PrBi2O4I (space group P4/mmm, no. 123), neutral missing O atom, 32-atom cell by DFT-PBEsol → density of states within about 0.4 eV of the Fermi level 0.790 states/eV per atom, spin polarisation near the Fermi level 89.79 %, net spin moment of the cell 7.646 μB, largest spin moment on one atom 1.778 μB
HfRhPdSn (space group F-43m, no. 216), neutral missing Sn atom, 32-atom cell by DFT-PBEsol → density of states within about 0.4 eV of the Fermi level 0.572 states/eV per atom
HfNbCN (space group P3m1), neutral Hf vacancy (next to 6 N), 32-atom cell by rev-vdW-DF2 → density of states within about 0.4 eV of the Fermi level 0.323 states/eV per atom
Ir2NiCu2Al3 (space group Cmm2, no. 35) by BLYP → density of states within about 0.4 eV of the Fermi level 0.515 states/eV per atom
Y2Sn3Sb (space group I41/amd), neutral Y-on-Sn antisite (12-fold site), 24-atom cell by DFT (LDA) → density of states within about 0.4 eV of the Fermi level 0.484 states/eV per atom
Sc3ZrO (space group Pm-3m, no. 221) by HISS → density of states within about 0.4 eV of the Fermi level 1.058 states/eV per atom
AgAu3Cu2Ga4 (space group Amm2, no. 38) by DFT (r2SCAN) → density of states within about 0.4 eV of the Fermi level 0.290 states/eV per atom, energy of mixing from Ag2CuGa2 and Au2CuGa2 in the I4mm structure -4.526 meV/atom
Ti5NbCo6 (space group C2/m, no. 12), Fe on the Co site (next to 5 Co, 2 Nb and 6 Ti), 1 in 12 by hybrid DFT (HSE06) → density of states within about 0.4 eV of the Fermi level 0.493 states/eV per atom
TaW2MoP4 (space group P3m1, no. 156), Sb on the P site (next to 3 Mo and 3 W), 1 in 16 by r2SCAN+D3(BJ)-ATM → density of states within about 0.4 eV of the Fermi level 0.401 states/eV per atom
Mn2Al (space group I4/mmm) by r2SCAN+rVV10 → density of states within about 0.4 eV of the Fermi level 0.777 states/eV per atom
Sr2Ag2NiO2Se2 (space group I4/mmm, no. 139) by DFT-PBEsol → density of states within about 0.4 eV of the Fermi level 0.535 states/eV per atom, spin polarisation near the Fermi level -38.97 %, largest spin moment on one atom 0.592 μB
Ta2AlC MAX phase (space group P63/mmc, no. 194) by DFT (r2SCAN) → density of states within about 0.4 eV of the Fermi level 0.291 states/eV per atom